Calculated properties

Q: What does DFT-HSE06 give for K1 Pd1 Rb1 S2 in Imm2?
A: The calculated minimum direct energy gap is 2.85 eV and the calculated E_gap with SO coupling is 2.25 eV.

Task: estimate the r2SCAN+U result for SrMnF6 in R-3.
Answer: hole effective mass in the ab plane 6.5 m₀ and effective mass of holes in the c direction 6.2 m₀